Calculated properties

bare monoclinic HfO2(-111), F atom (in F4W; bonded to W; F-W 1.85 Å) of the adsorbed product of the step WF5* → WF4* + F* (earlier: WF6 dissociates at its bond to F), coverage 0.76 per nm²; HSE06 ΔSCF on r²SCAN+rVV10 geometries (remark: not checked against measurements; the product may have lower forms; less sure, as electrons probably drifted into a level that the hole pulls down); core-level F 1s binding-energy shift (relative to F bonded to W in gaseous WF6): -2.78 eV
amorphous In-Ga-Zn oxide (In:Ga:Zn = 3:1:1), In atom (with a share of the trapped electrons; neighbours O at 2.06, 2.20, 2.27 and 2.40 Å; nearest metal Zn at 2.57 Å; 1.93 Å from the defect) at an O vacancy (charge 0; the missing O was bonded to 2 In and 2 Zn; nearest metals Zn at 1.5 Å, In at 1.9 Å, In at 2.3 Å, Zn at 2.3 Å and Zn at 3.5 Å); LAK ΔSCF on r²SCAN geometries (remark: not checked against measurements; a learned potential made the glass; it may ionize in a larger cell); core-level In 3d binding-energy shift (relative to its element's mean in the defect-free film): -0.48 eV
amorphous multicomponent oxide with In, Ga and Zn cations in a mole ratio of 2:1:3, O atom (neighbours Zn at 2.01 Å (which has 4 O), Zn at 2.04 Å (5 O), In at 2.12 Å (5 O), In at 2.15 Å (5 O); 2.12 Å from the defect) at an O vacancy (charge +2; the missing O was bonded to 1 In, 1 Ga and 2 Zn; nearest metals Zn at 1.8 Å, In at 2.1 Å, Zn at 2.5 Å, Ga at 2.7 Å and Zn at 3.1 Å), 1 eV broadening, energy scale calibrated to ZnO's measured peak; LAK with a full core hole on r²SCAN geometries (remark: such values missed their lab check; a learned potential made the glass; includes a lasting rearrangement of the glass); peak energy of the O K-edge absorption (5th of 5 peaks): 545.8 eV
amorphous ternary oxide containing indium and zinc in a mole ratio of 1 to 2, O atom (neighbours Zn at 1.98 Å (which has 4 O), Zn at 1.99 Å (4 O), Zn at 2.00 Å (4 O), In at 2.08 Å (5 O); 2.38 Å from the defect) at an O vacancy (charge +2; the missing O was bonded to 2 In and 2 Zn; nearest metals In at 2.4 Å, Zn at 2.5 Å, Zn at 2.7 Å, In at 2.8 Å and Zn at 2.9 Å), 1 eV broadening, energy scale calibrated to ZnO's measured peak; LAK with a full core hole on r²SCAN geometries (remark: such values missed their lab check; a learned potential made the glass; includes a lasting rearrangement of the glass); peak energy of the O K-edge absorption (5th of 5 peaks): 547.3 eV
Ir(111), with a quarter layer of O in fcc hollows (2×2), surface Ir atom (bonded to 9 Ir, and to Si of the adsorbate; 1.2 Å below the adsorbate-free surface's top heavy atom) beside intact adsorbed SiH3, coverage 0.98 per nm²; r²SCAN ΔSCF on r²SCAN+rVV10 geometries (remark: its lab check passed, but had no case like this; at best metastable, as a reacted form is lower); core-level Ir 4f7/2 binding energy (from the Fermi level, calibrated to one measured line): 60.22 eV; core-level Ir 4f7/2 binding-energy shift (relative to the substrate's own line): -0.59 eV; initial-state part of the Ir 4f7/2 shift (relative to the substrate's own line): -0.80 eV; final-state (screening) part of the Ir 4f7/2 shift (relative to the substrate's own line): 0.21 eV
vacancy-compensated Gd-doped Hf0.5Zr0.5O2 in the antipolar Pbca structure, 12.5% Gd on cation sites, 3.12% V_O on O sites, clamped to the polar phase's (111) plane at 0% biaxial strain, in its own lowest orientation, one quasi-random Hf14Zr14Gd4O62 cell; HSE06 on r²SCAN+rVV10 geometries (remark: not checked against measurements); energy relative to the polar Pca21 film: 1.1 meV per formula unit
cubic Y2O3 (Ia-3), Ca on Y's site next to Ge on Y's site, in its lowest form at each charge; HSE (remark: the supercell may bias an open shell's anisotropy; not checked against measurements); lowest principal value of the elastic dipole (positive if it expands the crystal) (charge +2, Fermi level at the valence band top): -3.7 eV; middle principal value of the elastic dipole (positive if it expands the crystal) (charge +2, Fermi level at the valence band top): -2.5 eV; highest principal value of the elastic dipole (positive if it expands the crystal) (charge +2, Fermi level at the valence band top): 0.3 eV
an extra La atom in amorphous GeO2, mean over cells' lowest sites; r²SCAN (remark: not checked against measurements; a learned potential made the glass); transition level above valence band (+3/+1): 1.49 eV
the reaction WCl6(g) + 6 HI(g) → W(s) + 3 I2(g) + 6 HCl(g); CCSD(T) with measured sublimation enthalpies; reaction enthalpy at 298 K: 0.45 eV
amorphous multicomponent oxide with In, Ga and Zn cations in a mole ratio of 3:2:1, O atom (of a hydroxyl; neighbours Ga at 1.93 Å (which has 4 O), In at 2.33 Å (6 O), In at 2.60 Å (6 O); H at 0.973 Å; 0.97 Å from the defect) at interstitial H (charge +1; as a hydroxyl; nearest metals Ga at 2.4 Å, Zn at 2.7 Å, In at 2.7 Å, Ga at 2.8 Å and In at 3.2 Å), 1 eV broadening, energy scale calibrated to ZnO's measured peak; r²SCAN with half a core hole (remark: not checked against measurements; a learned potential made the glass); peak cross-section of the O K-edge absorption (1st of 2 peaks): 1.40 Mb; peak cross-section of the O K-edge absorption (2nd of 2 peaks): 0.44 Mb
RuO2 (P42/mnm), S trapped at a vacancy of O, S next to 3 Ru and 1 O; r²SCAN (remark: not checked against measurements; run without spin, though r2SCAN would give the crystal moments); binding energy of interstitial S to the vacancy (positive if they attract, without zero-point energy): 4.46 eV; binding energy of interstitial S to the vacancy (positive if they attract, with zero-point energy): 4.50 eV
gaseous Cu(OH)(iPr-amd), name: (N,N'-diisopropylacetamidinato)(hydroxo)copper; ωB97M-V//ωB97X-D3(BJ) (remark: not checked against measurements); vertical ionization energy: 7.53 eV; adiabatic ionization energy: 7.30 eV; anion vertical detachment energy (the anion is rearranged): 3.04 eV
Ta_2 supported on β-Si3N4 (10-10) with 4.5 NH2 per nm² and 4.5 NH per nm², lowest flat-lying form; r²SCAN+rVV10 (remark: may include a change of the surface itself; the flat form isn't level); shortest Ta-Ta distance within the cluster: 2.27 Å; shortest distance to a surface N atom: 2.25 Å; net Bader charge on the cluster: 0.27 e; net Hirshfeld spin moment on the cluster: 1.6 μB; adhesion energy against the free cluster frozen in this shape (positive if bound): 2.75 eV
bond-breaking step HCOOH* → COOH* + hydrogen adatom on molybdenum (110) with a preadsorbed N(CH3)2 density of 2.7 nm⁻², 1.12 nm² cell; RPBE//rev-vdW-DF2 (remark: any barrier to entering the layer is left out); energy of the transition state relative to the gas-phase reactant: -0.22 eV
hexagonal lanthanum oxide, Co substituting for La, charge +2, spin 3, about Cs symmetry, nucleus: La with 7 O at 2.32 to 2.69 Å, 5.98 Å from the atom with the most spin; r²SCAN on HSE06 geometries (remark: a lower, rearranged state exists); net spin on the atom (in its Voronoi cell): 0.012 electrons
germanium-I, Al-P pair (Al_Ge–P_Ge), at the measured lattice, charge 0, C3v symmetry, atom: the defect's Al, with 1 P and 3 Ge as neighbours; r²SCAN; on-site force constant (stiffest axis, with all other atoms held): 11.1 eV/Å²; on-site force constant (middle axis, with all other atoms held): 11.1 eV/Å²; on-site force constant (softest axis, with all other atoms held): 9.73 eV/Å²
Ge dangling bond (backed by two Si and one Ge) with N in place of the Ge near the interface of SiO2 on relaxed Si0.5Ge0.5(001), 1.4 Å into the Si0.5Ge0.5 from interface 1; HSE (remark: one site in one model; this method missed its lab check); isotropic Ge-73 hyperfine coupling of the atom with the most spin (charge state -1): -340.6 MHz
non-crystalline Al2O3 layer over a non-crystalline InGaZnO4 underlayer, Al atom (bonded to 3 O at 1.75 to 1.78 Å and 1 N at 1.84 Å; bonded to the added N; 1.7 Å into the amorphous Al2O3 from the interface) at an O vacancy with 2 N in place of 2 O beside it (charge +2; 0.6 Å into the amorphous Al2O3 from the interface) in a stack; r²SCAN ΔSCF on HSE06 geometries (remark: atoms' shifts narrowly missed their lab check; one small model of the interface; includes a wider rearrangement of the stack; an unsure alignment; atoms move off their sites; the frozen core made Al's shifts 12% off in test molecules); core-level Al 2p binding-energy shift (relative to the same atom without the defect): -0.14 eV
Re-for-Sn substitution in a freestanding 1T-phase SnS<sub>2</sub> monolayer; HSE (remark: a hybrid suits the metal reservoir poorly; not checked against measurements); formation energy when neutral (from hcp Re and α-Sn): 0.33 eV
polar o-phase (Pca21) Hf0.5Zr0.5O2 (111) layer between two grounded Pt (111) contacts, 6 cation planes thick, ordered alloy, fcc Pt strained to fit the film, abrupt single-domain model, polarization counted from cubic fluorite, with Y in place of all the outermost cations and 1/2 O removed for each outermost cation at its top interface, polarized toward the top interface, at the interface that the polarization points toward; r²SCAN+rVV10 (remark: not checked against measurements; an electrode reconstructed; the film reconstructed here); areal density of contacts from the film's O to the electrode's Pt: 4.4 per nm²; shortest length of contacts from the film's O to the electrode's Pt: 2.07 Å; mean length of contacts from the film's O to the electrode's Pt: 2.08 Å; areal density of contacts from the film's Y to the electrode's Pt: 33.1 per nm²; shortest length of contacts from the film's Y to the electrode's Pt: 2.92 Å; mean length of contacts from the film's Y to the electrode's Pt: 3.42 Å
a-SiO2 with OH coverage of 4.1 nm⁻², I atom (in GeI2; bonded to Ge; one of 2 alike) of the adsorbed product of the step O-H* + O-GeI3* → (O)2GeI2* + HI (earlier: GeI4 binds at O-H and loses I as HI), coverage 0.69 per nm²; HSE06 ΔSCF on r²SCAN+rVV10 geometries (remark: its lab check passed, but had no case like this; one small patch, and a learned potential made the glass; the surface is metastable, as it has a lower form; the product may have lower forms); core-level I 3d5/2 binding energy (from the vacuum level of the adsorbate-free surface, calibrated to one measured line): 626.57 eV
an extra Ta atom in amorphous Si2N2O, charge +3, mean over cells' lowest sites; r²SCAN (remark: a learned potential made the glass; the guest binds to a flaw of the glass in some cells); Bader charge of Ta: 2.35 e; net spin moment: 0.7 μB
CoSi2 (Fm-3m), fluorite-type structure, in shear on (110) along [001], other stresses relaxed; r²SCAN; distance between the Si-Si neighbours that the load stretches most (at 0% shear strain): 2.656 Å; distance between the Si-Si neighbours that the load stretches most (at 1.4% shear strain): 2.673 Å; distance between the Si-Si neighbours that the load stretches most (at 3.5% shear strain): 2.702 Å; distance between the Si-Si neighbours that the load stretches most (at 7% shear strain): 2.759 Å; distance between the Si-Si neighbours that the load stretches most (at 10.5% shear strain): 2.825 Å
one Mn atom adsorbed on the Pt(111) slab with an applied equibiaxial tensile strain of 1.5%; RPBE (remark: the same calculation in r2SCAN+rVV10 missed its lab check on metal adatoms; the program warned about an electronic state); adsorption energy from the free atom (negative if bound): -3.580 eV